Computed values

gas-phase reaction of ZrCl₄ with CH₃C(O)OH to form Zr(CH₃C(O)O)Cl₃ by proton transfer and HCl elimination by ωB97X-D3(BJ) → Zr-Cl distance (reacting bond in the first reactant) 2.31 Å, Zr-Cl Mayer bond order (reacting bond in the first reactant) 1.12, Hirshfeld charge on the Zr in the first reactant 0.63 e, H-O distance (reacting bond in the second reactant) 0.97 Å, H-O Mayer bond order (reacting bond in the second reactant) 0.95